Computed values

Compound, Case, Functional, Remark, Ionization potential (IP) [eV]
Bi3InSe3Te3, sheet, WC, doubtful, 5.62